Cd5HgS6 (Cm), (010) slab, 6.3 Å thick film | LDA (remark: doubtful: it includes the strain energy of another functional's geometry) | E_surf 0.61 J/m^2
Fe3Co (Cmmm), (010) slab, 5.9 Å thick film | MEAM (force field) | E_surf 2.30 J/m^2
ordered PbS0.5Se0.5 (P4/mmm), (110) slab, 6.0 Å thick film | MACE-MPA-0 (machine-learned potential) | E_surf 0.10 J/m^2
α-Ti (P63/mmc), (0001) slab, 6.9 Å thick film | LDA | E_surf 2.27 J/m^2 [observed: Ti (P63/mmc): mean surface energy 1.7 J/m²]